Simulation summary

compound & space group & functional & reflectance (450 nm) [%] & reflectance (550 nm) [%] & reflectance (633 nm) [%] & reflectance (650 nm) [%] \\
\hline
tetragonal NiPtCu$_{6}$ & P4/mmm & r2SCAN meta-GGA & 60 & 61 & 65 & 66 \\
CsTl4Sb2 & Cmmm & r2SCAN+rVV10 & 48 & 53 & 56 & 56 \\
Ca2Ag3Sn & Fmmm & r2SCAN meta-GGA & 63 & 57 & 57 & 57 \\
tetragonal SrY$_{2}$Mg$_{3}$ & P4/mmm & r2SCAN meta-GGA & 50 & 51 & 52 & 53 \\
orthorhombic Sr$_{2}$PtAuGa$_{4}$ & Amm2 & r2SCAN meta-GGA & 46 & 49 & 58 & 59 \\
Ti5GaAs2 & I4/mcm & r2SCAN meta-GGA & 44 & 49 & 52 & 53 \\
tetragonal SrPdBN & P4/nmm & r2SCAN meta-GGA & 31 & 33 & 34 & 34 \\
Sr2MgIn2 & C2/m & r2SCAN meta-GGA & 48 & 57 & 58 & 58 \\